Calculated properties

bixbyite indium oxide, In-site Hg, In site, CN = 6 (O), d_avg = 2.19 Å, M = 1 μB (q = 0), 0 μB (q = -1) by DFT (r2SCAN) (remark: the host also self-traps holes; such energies were too low in their lab check) => vertical emission energy for radiative hole capture at charge state -1 0.46 eV
anatase TiO2 (space group I41/amd), vacancy of Ti, net spin 1 μB at charge -1 and 0 μB at charge -2, in a metastable form at charge -1 by DD-r2SCAN (remark: one charge is never the lowest (negative U); such values missed their lab check) => vertical photoluminescence energy for electron capture at charge -1 0.09 eV, vertical optical ionization energy, electron to the conduction band, initial charge state -2 3.66 eV
β-gallium oxide (space group C2/m), Be-vacancy pair (Be(Ga)–Va(O)), Ga site with 4 O neighbours at a mean 1.84 Å and O site with 3 Ga neighbours at a mean 1.91 Å, magnetic moment 1 μ_B at q = 0 and 0 μ_B at q = -1, metastable configuration at q = -1 by HISS (remark: one charge is never the lowest (negative U); the host also self-traps holes; such values missed their lab check) => vertical emission energy for radiative hole capture at charge state -1 2.29 eV
HZO (HfZrO4) (space group Pc), Si-vacancy pair (Si(Hf)–Va(O)), on the O sublattice with 2 Hf and 1 Zr neighbours, average bond length 2.11 Å, total magnetization 1 μB for q = +1 and 0 μB for q = 0, in a metastable structure at q = +1 by hybrid DFT (HSE06) (remark: it has rearranged away from the named sites; one charge is never the lowest (negative U); the host also self-traps holes; such energies were too low in their lab check) => vertical emission energy for radiative hole capture at charge state 0 1.32 eV, vertical photoionisation energy for hole release from charge state +1 4.23 eV
wurtzite aluminum nitride (space group P6_3mc), B-vacancy pair (B(Al)–Va(N)), total magnetization (μB): 0 for q = +1, 1 for q = 0 by DD-r2SCAN (remark: such values missed their lab check) => vertical photoluminescence energy for electron capture at charge +1 0.66 eV, vertical optical ionization energy, electron to the conduction band, initial charge state 0 2.61 eV, vertical emission energy for radiative hole capture at charge state 0 4.03 eV, vertical photoionisation energy for hole release from charge state +1 5.99 eV
wurtzite gallium nitride (space group P6_3mc), Cd-vacancy pair (Cd(Ga)–Va(Ga)), total magnetization (μB): 2 for q = +2, 1 for q = +1 by HISS (remark: the same atoms are lower as another defect; such values missed their lab check) => vertical photoluminescence energy for electron capture at charge +2 2.30 eV, vertical optical ionization energy, electron to the conduction band, initial charge state +1 3.83 eV, vertical emission energy for radiative hole capture at charge state +1 0.23 eV, vertical photoionisation energy for hole release from charge state +2 1.76 eV
baddeleyite-type hafnium oxide, Sn-Ta pair (Sn(Hf)–Ta(Hf)), total magnetization (μB): 1 for q = 0, 0 for q = -1 by DD-r2SCAN (remark: one charge is never the lowest (negative U); such values missed their lab check) => vertical photoluminescence energy for electron capture at charge 0 0.90 eV, vertical optical ionization energy, electron to the conduction band, initial charge state -1 3.17 eV
antiferrodistortive strontium titanate, Ti-site Co, spin-polarized, total moment 3 μB at charge state 0 and 4 μB at charge state -1, not the lowest-energy structure but a metastable one at charge state 0 by HISS (remark: depends on the cell's size; may include a distortion of the host itself; such values missed their lab check) => vertical photoluminescence energy for electron capture at charge 0 1.91 eV, vertical photoionisation energy for hole release from charge state 0 2.15 eV